- Cs₃SiTe₃ (C2/m), ion: Cs, by: vacancy, directions: 1: a learned potential (on structures that it relaxed and DFT didn't) MLIP migration energy for vacancy-mediated Cs diffusion along the most favorable pathway 0.27 eV